SiH4* → SiH3* + H* over Si-terminated Mo3Si(110) in the presence of 3.7 N(CH3)2 per nm², simulation cell of 1.35 nm² in the surface plane by harmonic transition-state theory on RPBE//rev-vdW-DF2 (remark: the layer rearranges into a higher form than its reference, and a lower one may exist; the search may have missed a lower arrangement of the layer) → base-10 logarithm of the forward reaction rate constant in s⁻¹ at 200 °C 6.5, base-10 logarithm of the forward reaction rate constant in s⁻¹ at 300 °C 7.7, base-10 logarithm of the forward reaction rate constant in s⁻¹ at 400 °C 8.6, log10 of the reverse rate constant in s⁻¹ at 300 °C, per site at unit coverages 13.1, log10 of the unblocked reaction probability per gas-surface encounter at 300 °C (no blocking by the layer) -6.2
bond scission HCHO(a) → CH2(a) + O(a) on Mo(110) with an ethylbenzene adlayer of 1.7 molecules/nm², 1.75 nm² cell, PhEt: ethylbenzene by harmonic transition-state theory on rev-vdW-DF2 (remark: this method missed its lab check on clean surfaces' barriers; the search may have missed a lower arrangement of the layer) → base-10 logarithm of the forward reaction rate constant in s⁻¹ at 200 °C 9.0, base-10 logarithm of the forward reaction rate constant in s⁻¹ at 300 °C 9.8, base-10 logarithm of the forward reaction rate constant in s⁻¹ at 400 °C 10.3, log10 of the reverse rate constant in s⁻¹ at 300 °C, per site at unit coverages -5.5
elementary step Ir(acac)(CO)2* → Ir(acac)(CO)* + CO* on the iridium (111) surface predosed with 23.0 B per nm², 1.61 nm² cell, acac: acetylacetonate by harmonic transition-state theory on optB88-vdW//rev-vdW-DF2 (remark: the same calculation in rev-vdW-DF2 missed its lab check on clean surfaces' barriers; the layer has a lower arrangement that the search missed; the barrier may be far too high, as the path may not begin at the reactant's lowest pose; the surface itself rearranges; the search may have missed a lower arrangement of the layer; may be too fast, as any rise to the separated fragments isn't counted) → base-10 logarithm of the forward reaction rate constant in s⁻¹ at 200 °C 7.8, base-10 logarithm of the forward reaction rate constant in s⁻¹ at 300 °C 8.9, base-10 logarithm of the forward reaction rate constant in s⁻¹ at 400 °C 9.8, log10 of the reactive sticking probability at 300 °C 0.0
COOH(a) → CO2(a) + H(a) on HfN(100)-Hf/N by harmonic transition-state theory on rev-vdW-DF2 (remark: this method missed its lab check on barriers) → base-10 logarithm of the forward reaction rate constant in s⁻¹ at 200 °C 3.1, base-10 logarithm of the forward reaction rate constant in s⁻¹ at 300 °C 4.8, base-10 logarithm of the forward reaction rate constant in s⁻¹ at 400 °C 6.0, log10 of the reverse rate constant in s⁻¹ at 300 °C, per site at unit coverages -1.5
CH3CHCHC(a) → CH3CCHC(a) + H(a) on RuAl(110)-Al/Ru by harmonic transition-state theory on r2SCAN+rVV10//rev-vdW-DF2 (remark: the same calculation in rev-vdW-DF2 missed its lab check on barriers; the slab's lower magnetic state isn't used) → base-10 logarithm of the forward reaction rate constant in s⁻¹ at 200 °C 7.1, base-10 logarithm of the forward reaction rate constant in s⁻¹ at 300 °C 8.0, base-10 logarithm of the forward reaction rate constant in s⁻¹ at 400 °C 8.7, log10 of the reverse rate constant in s⁻¹ at 300 °C, per site at unit coverages 6.3
Rh(acac)3* -> Rh(CH3C(O)CHC(CH2)O)(acac)2* + H* on Rh(211), Al precoverage 5.6 per nm², 1.78 nm² cell, acac: acetylacetonate by harmonic transition-state theory on rev-vdW-DF2 (remark: this method missed its lab check on clean surfaces' barriers; may be too fast, as any rise to the separated fragments isn't counted) → base-10 logarithm of the forward reaction rate constant in s⁻¹ at 200 °C 10.1, base-10 logarithm of the forward reaction rate constant in s⁻¹ at 300 °C 10.6, base-10 logarithm of the forward reaction rate constant in s⁻¹ at 400 °C 11.0, log10 of the reactive sticking probability at 300 °C 0.0
Co(CH3N(CH3)CH2CHN(CH3)CH3)Cl2* → CoCl2* + CH3N(CH3)CH2CHN(CH3)CH3* on the Si-terminated CoSi2(111) surface by harmonic transition-state theory on optB88-vdW//rev-vdW-DF2 (remark: the same calculation in rev-vdW-DF2 missed its lab check on barriers; a bond is so stretched that an adsorbate may be little more than its pieces) → base-10 logarithm of the forward reaction rate constant in s⁻¹ at 200 °C 12.6, base-10 logarithm of the forward reaction rate constant in s⁻¹ at 300 °C 12.9, base-10 logarithm of the forward reaction rate constant in s⁻¹ at 400 °C 13.1
reaction Zr(CH3)2(Cp)* → Zr(CH3)2* + (Cp)* on Al-terminated D023-ZrAl3(110) by harmonic transition-state theory on rev-vdW-DF2 (remark: this method missed its lab check on barriers; a much lower path may exist; DFT didn't follow the whole path) → base-10 logarithm of the forward reaction rate constant in s⁻¹ at 200 °C -6.5, base-10 logarithm of the forward reaction rate constant in s⁻¹ at 300 °C -2.9, base-10 logarithm of the forward reaction rate constant in s⁻¹ at 400 °C -0.4, log10 of the reverse rate constant in s⁻¹ at 300 °C, per site at unit coverages 1.9
SiH3Cl* → SiH2Cl* + H* on Si-terminated RhSi(011) (MnP type, b < a < c) with 15.2 F nm⁻² preadsorbed, simulation cell of 1.58 nm² in the surface plane by harmonic transition-state theory on rev-vdW-DF2 (remark: this method missed its lab check on clean surfaces' barriers; the surface itself rearranges; the layer rearranges into a lower form than its reference; an adsorbed state may be short-lived; the layer has a lower arrangement that the search missed; counts from the reactant's rearranged layer; the top may be too high, as its layer is in a higher form than the reactant's; may include a further rebuilding of the surface; the layer is metastable; a lower path, on which other bonds change too, may exist; only an estimate, as no saddle converged; may be too fast, as any rise to the separated fragments isn't counted; a reactant or product has no intact minimum) → base-10 logarithm of the forward reaction rate constant in s⁻¹ at 200 °C -9.7, base-10 logarithm of the forward reaction rate constant in s⁻¹ at 300 °C -6.2, base-10 logarithm of the forward reaction rate constant in s⁻¹ at 400 °C -3.8
step CH3OH* → CH3O* + H* on DMBD-precovered Ru(10-15) (1.2 DMBD/nm²), 1.69 nm² cell, dmbd: 2,3-dimethylbutadiene by harmonic transition-state theory on r2SCAN+rVV10//rev-vdW-DF2 (remark: the same calculation in rev-vdW-DF2 missed its lab check on clean surfaces' barriers) → base-10 logarithm of the forward reaction rate constant in s⁻¹ at 200 °C 9.4, base-10 logarithm of the forward reaction rate constant in s⁻¹ at 300 °C 10.0, base-10 logarithm of the forward reaction rate constant in s⁻¹ at 400 °C 10.4, log10 of the reverse rate constant in s⁻¹ at 300 °C, per site at unit coverages 0.2
reaction Ni(CH2CHCH2)(Cp)* → Ni(CH2CCH2)(Cp)* + H* on Si-terminated NiSi2(111) precovered with 5.2 CH3 per nm², simulation cell of 1.15 nm² in the surface plane by harmonic transition-state theory on RPBE//rev-vdW-DF2 (remark: DFT didn't follow the whole path; may be too fast, as any rise to the separated fragments isn't counted; the reactant is unbound in this method, so this means little) → base-10 logarithm of the forward reaction rate constant in s⁻¹ at 200 °C -5.7, base-10 logarithm of the forward reaction rate constant in s⁻¹ at 300 °C -2.3, base-10 logarithm of the forward reaction rate constant in s⁻¹ at 400 °C 0.1
dissociation of adsorbed Si3H8 into adsorbed SiH3SiH2 and SiH3 on the Si-terminated (112) surface of tetragonal MoSi2 carrying 6.5 Br atoms per nm², simulation cell of 1.24 nm² in the surface plane by harmonic transition-state theory on optB88-vdW//rev-vdW-DF2 (remark: the same calculation in rev-vdW-DF2 missed its lab check on clean surfaces' barriers; the surface itself rearranges; the layer has a lower arrangement that the search missed; the barrier may be too high, as the path starts above the reactants' lowest state; the layer rearranges into a higher form than its reference, and a lower one may exist) → base-10 logarithm of the forward reaction rate constant in s⁻¹ at 200 °C -9.7, base-10 logarithm of the forward reaction rate constant in s⁻¹ at 300 °C -6.1, base-10 logarithm of the forward reaction rate constant in s⁻¹ at 400 °C -3.6
reaction HCl* → Cl* + H* on Si-terminated IrSi(011) (axes b < a < c) precovered with 8.9 Cl per nm², simulation cell of 1.57 nm² in the surface plane by harmonic transition-state theory on RPBE//rev-vdW-DF2 → base-10 logarithm of the forward reaction rate constant in s⁻¹ at 200 °C 2.3, base-10 logarithm of the forward reaction rate constant in s⁻¹ at 300 °C 3.8, base-10 logarithm of the forward reaction rate constant in s⁻¹ at 400 °C 4.8, log10 of the reverse rate constant in s⁻¹ at 300 °C, per site at unit coverages 6.3
the reaction cyclo[C(CH3)(SiCl2)CHCHCHCH]* → cyclo[C(CH3)(SiCl)CHCHCHCH]* + Cl* on Si-terminated ZrSi2(021) (axes c < a < b) by harmonic transition-state theory on optB88-vdW//rev-vdW-DF2 (remark: the same calculation in rev-vdW-DF2 missed its lab check on barriers) → base-10 logarithm of the forward reaction rate constant in s⁻¹ at 200 °C 8.3, base-10 logarithm of the forward reaction rate constant in s⁻¹ at 300 °C 9.0, base-10 logarithm of the forward reaction rate constant in s⁻¹ at 400 °C 9.5, log10 of the reverse rate constant in s⁻¹ at 300 °C, per site at unit coverages 4.2
the reaction Si2H6* → 2 SiH3* on Si-terminated C54-TiSi2(111) precovered with 1.7 C6H6 per nm², 1.82 nm² cell by harmonic transition-state theory on rev-vdW-DF2 (remark: this method missed its lab check on clean surfaces' barriers; an adsorbed state may be short-lived; it may split as it lands; the saddle is mainly another motion than the bond's breaking; further bonds break past the saddle) → base-10 logarithm of the forward reaction rate constant in s⁻¹ at 200 °C 10.7, base-10 logarithm of the forward reaction rate constant in s⁻¹ at 300 °C 10.9, base-10 logarithm of the forward reaction rate constant in s⁻¹ at 400 °C 11.0
reaction Al(CH3CH(CH2)CH3)3I* + Cu* → Al(CH3CH(CH2)CH3)2I* + Cu(CH3CH(CH2)CH3)* on Al/Cu-terminated θ-CuAl2(101) by harmonic transition-state theory on optB88-vdW//rev-vdW-DF2 (remark: the same calculation in rev-vdW-DF2 missed its lab check on barriers) → common logarithm of the rate constant of the forward reaction in s⁻¹ per site, at 200 °C and unit coverages 4.2, common logarithm of the rate constant of the forward reaction in s⁻¹ per site, at 300 °C and unit coverages 5.6, common logarithm of the rate constant of the forward reaction in s⁻¹ per site, at 400 °C and unit coverages 6.7